neutral Al atom interacting with a neutral Ni atom in vacuum, lowest electronic state found, head-on collision, by centre-of-mass energy; scalar-relativistic LDA (remark: not checked against measurements); distance of closest approach (at 1000 eV) 0.4457 Å; distance of closest approach (at 3000 eV) 0.2956 Å
neutral Ar atom interacting with a neutral Ag atom in vacuum, lowest electronic state found, head-on collision, by centre-of-mass energy; scalar-relativistic PBE0 (remark: not checked against measurements); distance of closest approach (at 1000 eV) 0.577 Å; distance of closest approach (at 3000 eV) 0.3923 Å
neutral Ne atom interacting with a neutral Ga atom in vacuum, lowest electronic state found, head-on collision, by centre-of-mass energy; scalar-relativistic MP2 (remark: not checked against measurements); distance of closest approach (at 3000 eV) 0.2782 Å
neutral Co atom interacting with a neutral Zr atom in vacuum, lowest electronic state found, head-on collision, by centre-of-mass energy; scalar-relativistic PBE0 (remark: not checked against measurements); distance of closest approach (at 1 eV) 1.589 Å; distance of closest approach (at 3 eV) 1.517 Å; distance of closest approach (at 10 eV) 1.381 Å; distance of closest approach (at 30 eV) 1.211 Å; distance of closest approach (at 100 eV) 0.993 Å; distance of closest approach (at 300 eV) 0.795 Å